Computed values

C20H22F4I2N4O2 [P-1]
functional: r2SCAN+rVV10
nearest neighbours (H–N): 1.02 Å
nearest neighbours (C–H): 1.08 Å
nearest neighbours (C–O): 1.24 Å
nearest neighbours (C–N): 1.33 Å
nearest neighbours (C–F): 1.34 Å
nearest neighbours (C–C): 1.38 Å

SrCuAtO6 [P312]
functional: r2SCAN+U
energy of formation: -1.1 eV per atom

Na2YbWO4(PO4) [Ibca]
functional: DFT-r2SCAN
magnetisation: 0.063 T

NaLi2CeSb2 [P-3m1]
functional: DFT-HSE06
theoretical band gap: 0.7 eV

Bi2NiTiO6 [P21/c]
functional: r2SCAN+U
volume: 12 Å³ per atom

Li3MnFeO6 [C2]
functional: DFT-HSE06
theoretical band gap: 2.7 eV

ZnBeTe2 [Cm]
functional: r2SCAN+rVV10
bulk modulus: 56 GPa

CaRhPt2B [P4/mmm]
functional: DFT-r2SCAN
states at the Fermi level per eV per atom of its element (Ca 3d): 0.015
states at the Fermi level per eV per atom of its element (Rh 4d): 0.068
states at the Fermi level per eV per atom of its element (Pt 5d): 0.10
states at the Fermi level per eV per atom of its element (B 2p): 0.063

CsLuNiSe3 [P21/m]
functional: r2SCAN+rVV10
energy above hull: 53 meV/atom
cohesive energy: 4.45 eV/atom
density: 5.73 g/cm³

ordered Sc2In0.5Ga0.5C [P-6m2]
functional: DFT-r2SCAN
field gradient Vzz (In): -30.0 ×10²¹ V/m²
field gradient's asymmetry (In): 0.00
quadrupole coupling size (In): 560 MHz
highest NQR line (In): 93.4 MHz
field gradient Vzz (Ga): -21.0 ×10²¹ V/m²
field gradient's asymmetry (Ga): 0.00

TaIr2 [Cmmm]
functional: DFT-r2SCAN
electrons per atom (filled shells, Ta 5d): 3.9
band centre from the Fermi level (filled shells, Ta 5d): -3.88 eV
electrons per atom (filled shells, Ir 5d): 7.9
band centre from the Fermi level (filled shells, Ir 5d): -3.87 eV

ordered BaMg0.75Zn0.25 [P4/mmm]
functional: DFT-r2SCAN
mean Bader basin volume (Ba): 35.3 Å³
mean Bader basin volume (Mg): 45.7 Å³
mean Bader basin volume (Zn): 40.2 Å³

Pd4InBi [C2/m]
functional: DFT-HSE06
theoretical band gap: 0.0 eV

HfVRh4Zn2 [P4/mmm]
functional: DFT-r2SCAN
absorption of a small sphere in water (400 to 700 nm): 9.3 μm²/μm³
absorption of a small sphere in water (700 to 1350 nm): 4.2 μm²/μm³

ZrNiRuAl [F-43m]
functional: DFT-r2SCAN
states at the Fermi level: 0.56 per eV per atom

CsK2RhO4 [I-42m]
functional: DFT-r2SCAN
electrons per atom (filled shells, O 2p): 5.0
band centre from the valence band top (filled shells, O 2p): -3.42 eV

Y2PSe [Pmmn]
functional: DFT-r2SCAN
volume: 23 Å³ per atom

ordered Sr0.5Ca0.5AuP [P-3m1]
functional: DFT-r2SCAN
electrons per atom (filled shells, Au 5d): 9.7
band centre from the Fermi level (filled shells, Au 5d): -5.83 eV
electrons per atom (filled shells, P 3p): 4.5
band centre from the Fermi level (filled shells, P 3p): -3.84 eV

C13H12N4O4 [P21]
functional: DFT-HSE06
theoretical least direct gap: 2.95 eV
theoretical band gap with spin-orbit coupling: 2.95 eV

(NH4)2Mg3(HPO4)4·8H2O [P-1]
functional: r2SCAN+rVV10
elastic constant (C44): 23.5 GPa
elastic constant (C55): 21.0 GPa
elastic constant (C66): 21.0 GPa
elastic constant (C14): 1.9 GPa
elastic constant (C15): -2.6 GPa
elastic constant (C16): -0.5 GPa

Na3LiMo2O8·6H2O [R3c]
functional: DFT-r2SCAN
r2SCAN gap without the coupling: 5.13 eV

BaMgZn2In2 [P-3m1]
functional: DFT-r2SCAN
permittivity at 633 nm (ε1): -7.2
permittivity at 633 nm (ε2): 31

C20H18Fe3N4O18 [P-1]
functional: r2SCAN+rVV10
mean Bader charge (N): -0.84 e
mean Bader charge (H): 0.50 e
mean Bader charge (Fe): 1.59 e
mean Bader charge (C): 0.62 e
mean Bader charge (O): -1.27 e

YCuIn [P-62m]
functional: DFT-r2SCAN
volume: 21 Å³ per atom

C16H14N4NiO6S4 [P-1]
functional: r2SCAN with spin–orbit coupling
valence split off energy: 0.16 eV
valence spin splitting: 0.00 meV
valence spin splitting coefficient α: 0.00 eV Å
conduction spin splitting: 0.00 meV
conduction spin splitting coefficient α: 0.00 eV Å

NiAlW2O8 [P1]
functional: r2SCAN+U shifted to the HSE06 gap
refractive index at long wavelengths: 2.41
electronic permittivity: 5.79
refractive index at 589 nm: 2.36
birefringence at long wavelengths: 0.111
birefringence at 589 nm: 0.245
onset of direct absorption at 1 per μm: 1.35 eV

ordered Hg0.5Cd0.5Te [Pnma]
functional: r2SCAN+rVV10
electron density of states mass: 0.16 m_e
effective density of conduction states at 300 K: 1.6e+18 per cm³
distance to the next conduction band: 0.46 eV
hole mass: 0.34 m_e
hole density of states mass: 0.63 m_e
effective density of valence states at 300 K: 1.3e+19 per cm³

Y3CBi [Cmmm]
functional: DFT-r2SCAN
absorption of a small sphere in water (400 to 700 nm): 14 μm²/μm³
absorption of a small sphere in water (700 to 1350 nm): 7.8 μm²/μm³

Tl2InNpI6 [R3]
functional: r2SCAN+rVV10
electron density of states mass: 18 m_e
effective density of conduction states at 300 K: 2e+21 per cm³
distance to the next conduction band of its spin: 0.04 eV
distance to the conduction bottom of the other spin: 0.77 eV
hole mass: 0.95 m_e
hole density of states mass: 0.54 m_e

LaRhSi2 [P21/m]
functional: DFT-r2SCAN
field gradient Vzz (La): 1.70 ×10²¹ V/m²
field gradient's asymmetry (La): 0.37
quadrupole coupling size (La): 8.46 MHz
highest NQR line (La): 1.79 MHz
field gradient Vzz (Rh): -5.52 ×10²¹ V/m²
field gradient's asymmetry (Rh): 0.61

C15H13MnNO5 [P-1]
functional: r2SCAN+rVV10
Curie Weiss temperature: -19 K

La3TiP5 [P63/mcm]
functional: DFT-r2SCAN
interband ε2 (0.5 eV): 29
interband ε2 (0.75 eV): 19
interband ε2 (1 eV): 9.0
interband ε2 (1.25 eV): 8.5
interband ε2 (1.5 eV): 8.8
interband ε2 (2 eV): 16